We ran r²SCAN on Mg2RhSi2 (space group P4/mbm) and found that its imaginary part of the interband dielectric function at 0.5 eV is 11, its imaginary part of the interband dielectric function at 0.75 eV is 5.5, its imaginary part of the interband dielectric function at 1 eV is 5.8, its imaginary part of the interband dielectric function at 1.25 eV is 8.6, its imaginary part of the interband dielectric function at 1.5 eV is 17 and its imaginary part of the interband dielectric function at 2 eV is 16. When GaPdY2 (space group Amm2, no. 38) is calculated with r²SCAN, the imaginary part of the interband dielectric function at 0.5 eV is 58, the imaginary part of the interband dielectric function at 0.75 eV is 52, the imaginary part of the interband dielectric function at 1 eV is 43, the imaginary part of the interband dielectric function at 1.25 eV is 28, the imaginary part of the interband dielectric function at 1.5 eV is 19 and the imaginary part of the interband dielectric function at 2 eV is 16. We ran r²SCAN on ZrNi4Cu (space group F-43m) and found that its imaginary part of the interband dielectric function at 0.5 eV is 34, its imaginary part of the interband dielectric function at 0.75 eV is 96, its imaginary part of the interband dielectric function at 1 eV is 57, its imaginary part of the interband dielectric function at 1.25 eV is 42, its imaginary part of the interband dielectric function at 1.5 eV is 45 and its imaginary part of the interband dielectric function at 2 eV is 21. We ran r²SCAN on In4Ag2Zr3 (space group C2/m, no. 12) and found that its imaginary part of the interband dielectric function at 0.5 eV is 33, its imaginary part of the interband dielectric function at 0.75 eV is 28, its imaginary part of the interband dielectric function at 1 eV is 31, its imaginary part of the interband dielectric function at 1.25 eV is 27, its imaginary part of the interband dielectric function at 1.5 eV is 22 and its imaginary part of the interband dielectric function at 2 eV is 16. When LaPdAg (space group Pnma) is calculated with r²SCAN, the imaginary part of the interband dielectric function at 3 eV is 12 and the imaginary part of the interband dielectric function at 5 eV is 7.7. We ran r²SCAN on CuMn3Ti4 (space group P4/mmm, no. 123) and found that its imaginary part of the interband dielectric function at 0.5 eV is 60, its imaginary part of the interband dielectric function at 0.75 eV is 37, its imaginary part of the interband dielectric function at 1 eV is 34, its imaginary part of the interband dielectric function at 1.25 eV is 28, its imaginary part of the interband dielectric function at 1.5 eV is 25 and its imaginary part of the interband dielectric function at 2 eV is 23. We ran r²SCAN on NbHfSb (space group Pmmn, no. 59) and found that its imaginary part of the interband dielectric function at 3 eV is 16 and its imaginary part of the interband dielectric function at 5 eV is 10. When Bi3Se4 (space group Cmmm, no. 65) is calculated with r2SCAN+rVV10, the imaginary part of the interband dielectric function at 0.5 eV is 21, the imaginary part of the interband dielectric function at 0.75 eV is 7.3, the imaginary part of the interband dielectric function at 1 eV is 3.0, the imaginary part of the interband dielectric function at 1.25 eV is 1.7, the imaginary part of the interband dielectric function at 1.5 eV is 2.0 and the imaginary part of the interband dielectric function at 2 eV is 25. When Mn2RhIr (space group I4/mmm) is calculated with r²SCAN, the imaginary part of the interband dielectric function at 0.5 eV is 34, the imaginary part of the interband dielectric function at 0.75 eV is 43, the imaginary part of the interband dielectric function at 1 eV is 30, the imaginary part of the interband dielectric function at 1.25 eV is 30, the imaginary part of the interband dielectric function at 1.5 eV is 35 and the imaginary part of the interband dielectric function at 2 eV is 42. When Mg3RuZn8 (space group P3m1) is calculated with r²SCAN, the imaginary part of the interband dielectric function at 0.5 eV is 79, the imaginary part of the interband dielectric function at 0.75 eV is 58, the imaginary part of the interband dielectric function at 1 eV is 51, the imaginary part of the interband dielectric function at 1.25 eV is 35, the imaginary part of the interband dielectric function at 1.5 eV is 42 and the imaginary part of the interband dielectric function at 2 eV is 38. We ran r2SCAN+rVV10 on GaY4TeSe2 (space group P2/m, no. 10) and found that its imaginary part of the interband dielectric function at 3 eV is 5.4 and its imaginary part of the interband dielectric function at 5 eV is 7.7. We ran r²SCAN on D03 Mg3Tb and found that its imaginary part of the interband dielectric function at 3 eV is 15 and its imaginary part of the interband dielectric function at 5 eV is 4.1. We ran r²SCAN on Be2Zr3B4 (space group C2/m, no. 12) and found that its imaginary part of the interband dielectric function at 3 eV is 12 and its imaginary part of the interband dielectric function at 5 eV is 8.8. When AlPtIrTi (space group I-4m2, no. 119) is calculated with r²SCAN, the imaginary part of the interband dielectric function at 0.5 eV is 34, the imaginary part of the interband dielectric function at 0.75 eV is 31, the imaginary part of the interband dielectric function at 1 eV is 34, the imaginary part of the interband dielectric function at 1.25 eV is 30, the imaginary part of the interband dielectric function at 1.5 eV is 22 and the imaginary part of the interband dielectric function at 2 eV is 22. We ran r²SCAN on Ga7In3 (space group C2/m, no. 12) and found that its imaginary part of the interband dielectric function at 0.5 eV is 181, its imaginary part of the interband dielectric function at 0.75 eV is 128, its imaginary part of the interband dielectric function at 1 eV is 120, its imaginary part of the interband dielectric function at 1.25 eV is 70, its imaginary part of the interband dielectric function at 1.5 eV is 45 and its imaginary part of the interband dielectric function at 2 eV is 19. We ran r²SCAN on Pt6MnNb (space group P4/mmm, no. 123) and found that its imaginary part of the interband dielectric function at 0.5 eV is 24, its imaginary part of the interband dielectric function at 0.75 eV is 37, its imaginary part of the interband dielectric function at 1 eV is 48, its imaginary part of the interband dielectric function at 1.25 eV is 45, its imaginary part of the interband dielectric function at 1.5 eV is 37 and its imaginary part of the interband dielectric function at 2 eV is 40. We ran r2SCAN+rVV10 on TiTeSe (space group C2/m, no. 12) and found that its imaginary part of the interband dielectric function at 3 eV is 9.1 and its imaginary part of the interband dielectric function at 5 eV is 5.7. We ran r²SCAN on RuVZr (space group Imma, no. 74) and found that its imaginary part of the interband dielectric function at 3 eV is 21 and its imaginary part of the interband dielectric function at 5 eV is 12. We ran r²SCAN on Fe4Ta (space group I4/m, no. 87) and found that its imaginary part of the interband dielectric function at 0.5 eV is 44, its imaginary part of the interband dielectric function at 0.75 eV is 37, its imaginary part of the interband dielectric function at 1 eV is 33, its imaginary part of the interband dielectric function at 1.25 eV is 26, its imaginary part of the interband dielectric function at 1.5 eV is 24 and its imaginary part of the interband dielectric function at 2 eV is 23. When AlAg3La (space group I4mm, no. 107) is calculated with r²SCAN, the imaginary part of the interband dielectric function at 3 eV is 5.1 and the imaginary part of the interband dielectric function at 5 eV is 7.0. We ran r²SCAN on Pt3LaSi (space group P4mm, no. 99) and found that its imaginary part of the interband dielectric function at 0.5 eV is 29, its imaginary part of the interband dielectric function at 0.75 eV is 36, its imaginary part of the interband dielectric function at 1 eV is 36, its imaginary part of the interband dielectric function at 1.25 eV is 31, its imaginary part of the interband dielectric function at 1.5 eV is 35 and its imaginary part of the interband dielectric function at 2 eV is 16. When CuPt2Ca4 (space group R-3m, no. 166) is calculated with r²SCAN, the imaginary part of the interband dielectric function at 0.5 eV is 40, the imaginary part of the interband dielectric function at 0.75 eV is 46, the imaginary part of the interband dielectric function at 1 eV is 38, the imaginary part of the interband dielectric function at 1.25 eV is 23, the imaginary part of the interband dielectric function at 1.5 eV is 15 and the imaginary part of the interband dielectric function at 2 eV is 17. When ZrScTe3 (space group C2/m, no. 12) is calculated with r2SCAN+rVV10, the imaginary part of the interband dielectric function at 3 eV is 8.9 and the imaginary part of the interband dielectric function at 5 eV is 7.5. When CuZr6Sb2 (space group P-62m, no. 189) is calculated with r²SCAN, the imaginary part of the interband dielectric function at 3 eV is 12 and the imaginary part of the interband dielectric function at 5 eV is 8.9. We ran r²SCAN on Pd5AgZn4 (space group P4/mmm) and found that its imaginary part of the interband dielectric function at 0.5 eV is 28, its imaginary part of the interband dielectric function at 0.75 eV is 18, its imaginary part of the interband dielectric function at 1 eV is 15, its imaginary part of the interband dielectric function at 1.25 eV is 15, its imaginary part of the interband dielectric function at 1.5 eV is 15 and its imaginary part of the interband dielectric function at 2 eV is 12. We ran r2SCAN+rVV10 on BiY6As2Te3 (space group C2/m, no. 12) and found that its imaginary part of the interband dielectric function at 3 eV is 7.6 and its imaginary part of the interband dielectric function at 5 eV is 10. We ran r²SCAN on Zr5Si3 (space group I4/mcm, no. 140) and found that its imaginary part of the interband dielectric function at 0.5 eV is 106, its imaginary part of the interband dielectric function at 0.75 eV is 45, its imaginary part of the interband dielectric function at 1 eV is 26, its imaginary part of the interband dielectric function at 1.25 eV is 23, its imaginary part of the interband dielectric function at 1.5 eV is 17 and its imaginary part of the interband dielectric function at 2 eV is 18. When Ba2AgAuZn (space group P21/m) is calculated with r²SCAN, the imaginary part of the interband dielectric function at 0.5 eV is 67, the imaginary part of the interband dielectric function at 0.75 eV is 47, the imaginary part of the interband dielectric function at 1 eV is 35, the imaginary part of the interband dielectric function at 1.25 eV is 25, the imaginary part of the interband dielectric function at 1.5 eV is 19 and the imaginary part of the interband dielectric function at 2 eV is 9.9. When ZnPd5Sr4P6 (space group Immm, no. 71) is calculated with r²SCAN, the imaginary part of the interband dielectric function at 0.5 eV is 30, the imaginary part of the interband dielectric function at 0.75 eV is 22, the imaginary part of the interband dielectric function at 1 eV is 18, the imaginary part of the interband dielectric function at 1.25 eV is 15, the imaginary part of the interband dielectric function at 1.5 eV is 13 and the imaginary part of the interband dielectric function at 2 eV is 11. When CaNbRu (space group P4/nmm) is calculated with r²SCAN, the imaginary part of the interband dielectric function at 3 eV is 17 and the imaginary part of the interband dielectric function at 5 eV is 11. We ran r²SCAN on Co3Mg2Si (space group P63/mmc, no. 194) and found that its imaginary part of the interband dielectric function at 3 eV is 12 and its imaginary part of the interband dielectric function at 5 eV is 8.5. When Sr6BiO8 (space group Fm-3m) is calculated with r²SCAN, the imaginary part of the interband dielectric function at 0.5 eV is 0.00, the imaginary part of the interband dielectric function at 0.75 eV is 0.00, the imaginary part of the interband dielectric function at 1 eV is 0.00, the imaginary part of the interband dielectric function at 1.25 eV is 0.00, the imaginary part of the interband dielectric function at 1.5 eV is 0.00 and the imaginary part of the interband dielectric function at 2 eV is 0.02.